Task: estimate the r2SCAN result for ordered Ba$_{0.5}$Sr$_{0.5}$O (R-3m).
Answer: mean atomic volume 19.2 A^3/atom

Task: estimate the r2SCAN result for Zn$_5$Si$_2$O$_{10}$ (C222$_1$).
Answer: mean atomic volume 12.3 A^3/atom

Q: What does r2SCAN give for GaBiGe$_7$O$_{18}$ (P4$_2$nm)?
A: The mean atomic volume is 9.8 A^3/atom.

Q: What does r2SCAN give for Ti$_2$Ga$_2$O$_7$ (P2/m)?
A: The mean atomic volume is 10.8 A^3/atom.

Task: estimate the r2SCAN result for FeTi$_2$Sb$_2$ (P-6m2).
Answer: mean atomic volume 18.7 A^3/atom

Q: What does r2SCAN give for β-MgPd3 (Pm-3m)?
A: The mean atomic volume is 15.2 A^3/atom.

Task: estimate the r2SCAN result for TiVWB6 (P-6m2).
Answer: mean atomic volume 8.3 A^3/atom

Q: What does r2SCAN give for Mg$_3$Cu$_2$S$_4$ (R-3m)?
A: The mean atomic volume is 16.4 A^3/atom.

Q: What does r2SCAN give for Sn$_3$Zn$_3$Hg$_4$Tl$_2$O$_{16}$ (P2)?
A: The mean atomic volume is 13.7 A^3/atom.

Task: estimate the r2SCANh result for CsK3Ge9 (I4mm).
Answer: mean atomic volume 32.1 A^3/atom

Task: estimate the r2SCAN result for Hf6PtAlSb (P-6).
Answer: mean atomic volume 20.7 A^3/atom

Q: What does r2SCAN give for Cd$_3$GeO$_5$ (P4/nmm)?
A: The mean atomic volume is 13.6 A^3/atom.